Crystal	Symmetry	Theory	Result	experiment
RhAuBi2	P-3m1	r²SCAN	unscreened Drude plasma energy 5.93 eV; unscreened plasma energy (minimum over polarisation directions) 4.70 eV; lowest plasmon excitation energy 12.63 eV; LSPR quality factor −ε′/ε″ (λ = 633 nm) 0.32; percentage of solar radiation absorbed by an opaque slab 34 %; fraction of daylight transmitted by a 10-nm-thick film 19 %	-
L21 HfCo₂Si	-	r²SCAN	unscreened Drude plasma energy 3.20 eV; lowest plasmon excitation energy 19.68 eV; percentage of solar radiation absorbed by an opaque slab 57 %; fraction of daylight transmitted by a 10-nm-thick film 24 %; average imaginary part of the interband relative permittivity (800–2500 nm) 7.9	-
SrIrSn2Ge	I4mm	r²SCAN	unscreened Drude plasma energy 3.83 eV; unscreened plasma energy (minimum over polarisation directions) 3.45 eV; lowest plasmon excitation energy 13.98 eV; LSPR quality factor −ε′/ε″ (λ = 633 nm) 0.10; percentage of solar radiation absorbed by an opaque slab 43 %; fraction of daylight transmitted by a 10-nm-thick film 27 %	-
LaMg2Al	F-43m	r²SCAN	unscreened Drude plasma energy 3.44 eV; lowest plasmon excitation energy 12.11 eV; percentage of solar radiation absorbed by an opaque slab 38 %; fraction of daylight transmitted by a 10-nm-thick film 12 %; average imaginary part of the interband relative permittivity (800–2500 nm) 38	-
body-centered cubic aluminum	-	r²SCAN	unscreened Drude plasma energy 13.56 eV; lowest plasmon excitation energy 15.90 eV; LSPR quality factor −ε′/ε″ (λ = 633 nm) 4.7; percentage of solar radiation absorbed by an opaque slab 5 %; fraction of daylight transmitted by a 10-nm-thick film 8 %; average imaginary part of the interband relative permittivity (800–2500 nm) 50	Al (Fm-3m): plasma energy = 12.5 eV (298 K, intraband Drude strength, optical)
Au8In3	C2/m	r²SCAN	unscreened Drude plasma energy 7.26 eV; unscreened plasma energy (minimum over polarisation directions) 6.88 eV; LSPR quality factor −ε′/ε″ (λ = 633 nm) 1.3; percentage of solar radiation absorbed by an opaque slab 21 %; fraction of daylight transmitted by a 10-nm-thick film 27 %; hyperbolic window width 0.00 eV	-
YSc3Pd8Sn4	R-3m	r²SCAN	unscreened Drude plasma energy 3.99 eV; unscreened plasma energy (minimum over polarisation directions) 3.61 eV; lowest plasmon excitation energy 12.96 eV; LSPR quality factor −ε′/ε″ (λ = 633 nm) 0.37; percentage of solar radiation absorbed by an opaque slab 46 %; fraction of daylight transmitted by a 10-nm-thick film 42 %	-
W₂Ti	I4/mmm, no. 139	r²SCAN	unscreened Drude plasma energy 6.11 eV; unscreened plasma energy (minimum over polarisation directions) 4.37 eV; lowest plasmon excitation energy 15.20 eV; percentage of solar radiation absorbed by an opaque slab 39 %; fraction of daylight transmitted by a 10-nm-thick film 18 %; hyperbolic window width 0.00 eV	-
Mn₂NiS₄	Fd3̄m, no. 227	r²SCAN	unscreened Drude plasma energy 2.55 eV; lowest plasmon excitation energy 20.90 eV; percentage of solar radiation absorbed by an opaque slab 55 %; fraction of daylight transmitted by a 10-nm-thick film 47 %; average imaginary part of the interband relative permittivity (800–2500 nm) 22	-
SrCu4Zn8	I4/mmm	r²SCAN	unscreened Drude plasma energy 5.43 eV; unscreened plasma energy (minimum over polarisation directions) 5.34 eV; lowest plasmon excitation energy 11.98 eV; LSPR quality factor −ε′/ε″ (λ = 633 nm) 1.1; percentage of solar radiation absorbed by an opaque slab 23 %; fraction of daylight transmitted by a 10-nm-thick film 27 %	-
BiHgSb	P2₁/m, no. 11	r2SCAN+rVV10	unscreened Drude plasma energy 2.51 eV; unscreened plasma energy (minimum over polarisation directions) 2.40 eV; lowest plasmon excitation energy 0.52 eV; width Δ(ħω) of the transparency band above the plasmon 0.12 eV; percentage of solar radiation absorbed by an opaque slab 51 %; fraction of daylight transmitted by a 10-nm-thick film 14 %	-
SrNi4B4	P42/n	r²SCAN	unscreened Drude plasma energy 3.66 eV; unscreened plasma energy (minimum over polarisation directions) 3.31 eV; lowest plasmon excitation energy 15.93 eV; LSPR quality factor −ε′/ε″ (λ = 633 nm) 0.08; percentage of solar radiation absorbed by an opaque slab 43 %; fraction of daylight transmitted by a 10-nm-thick film 31 %	-
Pt₄PdSr₂Sb₃	P4̄m2, no. 115	r²SCAN	unscreened Drude plasma energy 4.18 eV; unscreened plasma energy (minimum over polarisation directions) 3.04 eV; lowest plasmon excitation energy 13.14 eV; LSPR quality factor −ε′/ε″ (λ = 633 nm) 0.04; percentage of solar radiation absorbed by an opaque slab 46 %; fraction of daylight transmitted by a 10-nm-thick film 34 %	-
AgCu₃Ca₂Ge₄	P4̄m2, no. 115	r²SCAN	unscreened Drude plasma energy 5.75 eV; unscreened plasma energy (minimum over polarisation directions) 5.33 eV; lowest plasmon excitation energy 13.97 eV; LSPR quality factor −ε′/ε″ (λ = 633 nm) 1.3; percentage of solar radiation absorbed by an opaque slab 33 %; fraction of daylight transmitted by a 10-nm-thick film 49 %	-
Ca2Au5Al2	P4/mmm	r²SCAN	unscreened Drude plasma energy 5.89 eV; unscreened plasma energy (minimum over polarisation directions) 4.71 eV; lowest plasmon excitation energy 11.40 eV; LSPR quality factor −ε′/ε″ (λ = 633 nm) 0.82; percentage of solar radiation absorbed by an opaque slab 27 %; fraction of daylight transmitted by a 10-nm-thick film 29 %	-
Mg2Cu3Ga4	Fmmm	r²SCAN	unscreened Drude plasma energy 5.94 eV; unscreened plasma energy (minimum over polarisation directions) 5.72 eV; lowest plasmon excitation energy 14.22 eV; LSPR quality factor −ε′/ε″ (λ = 633 nm) 0.64; percentage of solar radiation absorbed by an opaque slab 26 %; fraction of daylight transmitted by a 10-nm-thick film 12 %	-